Ta3B2 (space group P4/mbm, tetragonal), Te_B center, 1 in 12 / r2SCAN meta-GGA / mean density of states in a window of roughly ±0.4 eV centred on EF 0.249 states/eV per atom
Ba6GaBi2 (space group P-62m) / PET-MAD-S 1.6 (machine-learned potential) / bulk modulus K 22 GPa
CdIn2O4 (space group I41/amd), Ni substituting for Cd, 1 in 4 / GGA-PBEsol (remark: doubtful: the run may have ended in a false, metastable or unconverged electronic or spin state) / net magnetic moment of the simulation cell (spin only) 2.074 μB / maximum spin magnetic moment on a single atom 1.578 μB
Sr3TaNbO8 (space group R3m, rhombohedral) / GGA-PBEsol / lowest photon energy hν with α ≥ 10 μm⁻¹ 5.170 eV / R at 589 nm 12.42 % / refractive index at a wavelength of 589 nm 2.089 / 589 nm extinction coefficient 0.000 / refractive index at a wavelength of 193 nm 2.420
Zr2InN (space group P21/m, monoclinic), O_N center, 1 in 8 / DFT-LDA / mean density of states in a window of roughly ±0.4 eV centred on EF 0.544 states/eV per atom
(11-20) HgP2 surface (space group Cm, monoclinic), 8.3 Å film / r2SCAN meta-GGA (remark: doubtful) / vacuum work function 4.79 eV
La3Pt2NiZnSn2 (space group Amm2, orthorhombic) / r2SCAN meta-GGA / mean atomic volume 22.7 Å³ per atom
(11-20) SrRuFeO6 surface (space group P312, trigonal), 10.1 Å film / r2SCAN meta-GGA / E_vac − E_CBM 5.56 eV
(1 0 0) K2MgH3F surface (space group Immm, orthorhombic), 9.9 Å film / HISS / ionization potential 5.14 eV
Ca2In3 (space group Fdd2, orthorhombic) / HSE06 hybrid DFT (remark: doubtful: it includes the strain energy of another functional's geometry) / heat of formation -0.45 eV per atom
KAs4O6Br (space group P6/mmm), neutral O vacancy, 36-atom cell / HSE06 hybrid DFT / computed max. energy gap near EF 2.946 eV / computed energy of the lowest unoccupied state relative to the highest occupied state 2.946 eV
Na4Zn2FeCuF12 (space group Cm, monoclinic) / r2SCAN meta-GGA (remark: doubtful: it includes the strain energy of another functional's geometry) / heat of formation -2.63 eV per atom
SrSn5Te6 (space group C2/m, monoclinic) / r2SCAN+rVV10 / me* 0.14 m_e
La3AlO (space group Pm-3m, cubic), N_O center, 1 in 8 / r2SCAN+D3(BJ) / substitutional energy 2.75 eV
K2SrCr2O8 (space group R-3m, rhombohedral) / SOGGA / me* 2.77 m_e
Ir2CuZn5 (space group I4/mmm, tetragonal), Ir_Cu[0] center, 32-atom cell, from the pure elements / vdW-DF-C09 (remark: doubtful: it includes the strain energy of another functional's geometry) / defect formation enthalpy ΔHf 0.05 eV